First-principles data

Hf3Ni2Si3Ge (Cm, no. 8) was studied in DFT-LDA, where its calculated band gap Eg equals 0.00 eV.
Within r2SCAN meta-GGA, PbSi3 (Pmmn) (on the lattice of SnSi3) is found to have a calculated band gap Eg of 0.00 eV.
Within sX-LDA, Al2NP (R3m, no. 160) (+1.6% isotropic strain within the (10-10) plane) is found to have a calculated band gap Eg of 0.00 eV.
Within HSE06+D3(BJ), Mo3Se4Te2 (P3m1, no. 156) is found to have a calculated band gap Eg of 0.91 eV.